Computed values

[RPBE//rev-vdW-DF2] Mo(CO)6(g) + 2 O3(g) → Mo(s) + 6 CO2(g) (remark: this method missed its lab check, putting depositions too far uphill): reaction energy (electronic) = -16.78 eV, Gibbs free energy of reaction at 200 °C and 1 bar partial pressure of each gas = -18.15 eV, Gibbs free energy of reaction at 300 °C and 1 bar partial pressure of each gas = -18.47 eV, Gibbs free energy of reaction at 400 °C and 1 bar partial pressure of each gas = -18.77 eV
[B2GP-PLYP-D3(BJ)//ωB97X-D3(BJ)] the gas-phase dissociative ionization e⁻ + Mg(vinyl)2 → Mg(vinyl)⁺ + C2H3 + 2 e⁻ (remark: not checked against measurements): thermodynamic threshold (T = 0 K) = 9.73 eV
[r²SCAN] α-Al2O3, Rh incorporated on the Al sublattice: Bader charge of the Rh atom in charge state -4 = -0.90 e
[PBEsol + Boltzmann transport] L12 ScRh3 (remark: the same calculation in r2SCAN missed its lab check): resistivity due to electron-phonon scattering at 295 K = 13.8 micro-ohm cm, resistivity due to electron-phonon scattering at 373 K = 17.8 micro-ohm cm, resistivity due to electron-phonon scattering at 673 K = 32.6 micro-ohm cm
[GGA-PBEsol] C (space group Fd-3m, no. 227), B–vacancy pair, ground-state configuration along the migration path (remark: the same calculation in r2SCAN missed its lab check): algebraically smallest eigenvalue of P_ij, the elastic dipole tensor, in the -1 charge state with E_F at the valence-band edge (positive if the crystal expands) = -9.4 eV, elastic dipole P_mid (intermediate eigenvalue, positive for outward expansion of the crystal), charge -1, E_F = VBM = 8.6 eV, highest principal component of the elastic dipole tensor, P_max (charge state -1, Fermi level at the valence band maximum, positive for expansion of the host) = 8.6 eV
[ωB97M-V/C-PCM//B3LYP-D4 with no outer waters] [Cu(H2O)6]²⁺ + C5H5N = [Cu(C5H5N)(H2O)4]²⁺ + 2 H2O (aqueous), ligand, in any protonation state: pyridine (remark: the same calculation in ωB97M-V/SMD missed its lab check): decadic logarithm of the complexation constant at 25 °C = 3.9
[LDA on r2SCAN+rVV10 geometries] Gd_Hf–V_O pair at the 180° (010) DW in polar o-phase HfO2 (Pca2_1), Pbca-like wall with tetragonal mode reversed and polar layers in registry, q = +1, defect pair at (0, 0, 0) and (0.25, -0.25, -0.25) in the nonpolar parent cell, 3-fold coordinated O site, one pair per 53 Å² of wall, wall motion with O passing through the cation plane (remark: not checked against measurements; the defect partly reverses its neighbours; the defect changes its form as the wall passes; a layer can be half reversed, so the wall's places are only nominal; the defect's form is only metastable; a lower path may be missing; uncorrected for its images' field, which can attract the wall): E_a for the wall step through the defect, easier direction = 0.978 eV, barrier to the wall stepping through the defect in the less favourable direction = 1.271 eV, overall activation energy for the domain wall to cross the defect, easier direction = 1.304 eV, maximum cumulative energy rise as the domain wall passes the defect, harder direction = 1.541 eV
[ωB97M-V/SMD//B3LYP-D4 with no outer waters] [Bi(H2O)8]³⁺(aq) + C4H4O6²⁻(aq) ⇌ [Bi(C4H4O6)(H2O)5]⁺(aq) + 3 H2O, ligand, in any protonation state: L-tartrate (remark: this method missed its lab check; the method's mean absolute error on like measurements is 8.1 log units): decadic logarithm of the complexation constant at 25 °C = 17.2, standard-state reaction Gibbs free energy (25 °C) = -98.3 kJ/mol
[HSE] GaN, N self-interstitial next to B incorporated on the Ga sublattice, ground-state configuration in each charge state (remark: not checked against measurements): trace of the relaxation volume tensor for q = -1, E_F at the VBM = -1.2 Å³, relaxation volume in charge state -1 with the Fermi level at the conduction band minimum = -7.3 Å³, ∂E^f/∂ε_biax, (001) plane, tensile ε > 0, q = -1, E_F = VBM = -44 meV/%, strain derivative of the defect formation energy for uniaxial stress along [100] (tensile strain positive), charge state -1, E_F at the VBM, minimum over defect orientations = -75 meV/%, maximum strain derivative of the defect formation energy over orientations, uniaxial tension along [100], charge state -1, Fermi level at the VBM = 106 meV/%
[r²SCAN] anatase TiO2, C_{i} migration, path: the lowest for long-range travel, charge +4 (remark: not checked against measurements): lowest eigenvalue of the saddle-point elastic dipole tensor relative to the orientation-averaged ground state (positive for lattice expansion) = 0.4 eV, intermediate principal component of the activation elastic dipole, saddle point minus orientation-averaged ground state (positive if it expands the crystal) = 2.9 eV, largest principal value of the saddle-point elastic dipole tensor relative to the orientationally averaged ground-state dipole tensor (positive for lattice expansion) = 4.3 eV
[r2SCAN+rVV10//rev-vdW-DF2] cyclic adsorbate CH2CHCHCHCHCH on the Si termination of TiSi(210) (lattice constants a > c > b) (remark: the same calculation in rev-vdW-DF2 missed its lab check): formation energy with CH4(g) and H2(g) as reference states = 6.80 eV
[B2GP-PLYP-D3(BJ)//ωB97X-D3(BJ)] gas-phase dissociative electron attachment e⁻ + Mo(NtBu)(NH2) → Mo(NtBu) + NH2⁻ (remark: not checked against measurements; a ground state's spin is unsure; spin-contaminated): thermodynamic threshold (T = 0 K) = 3.41 eV
[r²SCAN] a-In–Ga–Zn–O with cation ratio In:Ga:Zn = 1:1:2, Zn atom (neighbours O at 1.92, 1.94 and 1.96 Å; nearest metal Zn at 2.75 Å; 1.72 Å from the defect) at an O vacancy (charge +1; the missing O was bonded to 2 In and 2 Zn; nearest metals Zn at 1.7 Å, In at 2.3 Å, In at 2.8 Å, Zn at 3.1 Å and Ga at 3.1 Å) (remark: not checked against measurements; a learned potential made the glass; it may ionize in a larger cell; the isotropic part lacks core polarization; this form is never the stable one in HSE06): ⁶⁷Zn Fermi contact coupling constant = 182 MHz, smallest-magnitude principal component of the zinc-67 hyperfine interaction = 173 MHz, ⁶⁷Zn hyperfine principal value (intermediate in magnitude) = 175 MHz, largest-magnitude principal value of the ⁶⁷Zn hyperfine tensor = 198 MHz
[r2SCAN+rVV10] hydroxylated m-ZrO2(-111) slab with 4.5 bridge-bonded OH per nm² of surface, Cl atom (in Cl2HHfO; bonded to Hf, and to Zr of the surface) of the adsorbed product of the step O-HfCl3* + H2O → O-HfCl2(OH)* + HCl (earlier: HfCl4 binds at O-H and loses Cl as HCl), 0.75 nm⁻² coverage (remark: the product may have lower forms): chlorine–hafnium bond length = 2.51 angstrom, adsorbate–substrate bond distance d(Cl–Zr) = 2.86 angstrom, height above the topmost non-hydrogen atom of the adsorbate-free surface = 1.2 angstrom
[r2SCAN+rVV10] densified SiO2 glass, one Kr atom, most favorable site in one cell, center to nearest glass atom 2.97 Å before insertion, shortest contact after insertion 3.09 Å for Kr–O, no thermal motion (remark: the glass is a bond-switching model): highest harmonic vibrational wavenumber of the guest in the rigid glass = 90 1/cm, ω_harm of the guest (2nd highest mode, fixed host) = 70 1/cm, 3rd highest harmonic vibrational wavenumber of the guest in the rigid glass = 50 1/cm
[a mean-field microkinetic model on optB88-vdW//rev-vdW-DF2 (worse than guessing on published processes)] thermal ALD of Ir on Ir(211) from Ir(CH2CHCH2)3, then O2, doses: 10 Pa for 2 s then 100 Pa for 10 s, with 5 s purges (remark: this model missed its lab check; every site acts as a step edge in the model; the precursor already loosens a ligand as it lands; the model has no sink for the precursor's carbon, so any that stays limits growth; self-limited growth; growth that counts as self-limited may still rise with the dose): net Ir atom uptake per ALD cycle at 300 °C = 28 atoms/nm²